First-principles data

compound & symmetry & case & method & electron band mass [mₑ] \\
\hline
PbGe2Cl6 & C2/m & -3% uniaxial strain along [100] & optB88-vdW & 0.50 \\
BeZn2Se2Te & P3m1 & +1.5% biaxial strain in the (10-10) plane & TM & 0.14 \\